{"compound": "vanadium monocarbide", "space_group": "P63/mmc", "system": "NiAs-type starting geometry", "method": "DFT-r2SCAN", "remark": "doubtful: it includes the strain energy of another functional's geometry", "energy difference ΔE vs. the rock salt (B1) structure [meV atom⁻¹]": 235.2}
{"compound": "orthorhombic germanium monoselenide", "method": "revTPSS", "remark": "doubtful: it includes the strain energy of another functional's geometry", "energy difference ΔE vs. the rock salt (B1) structure [meV atom⁻¹]": -21.41}
{"compound": "cadmium(II) telluride", "method": "DFT-PBE", "energy difference ΔE vs. the rock salt (B1) structure [meV atom⁻¹]": -179.5}
{"compound": "GeS", "space_group": "F-43m", "method": "DFT-PBE", "remark": "doubtful: it includes the strain energy of another functional's geometry", "energy difference ΔE vs. the rock salt (B1) structure [meV atom⁻¹]": 242.2}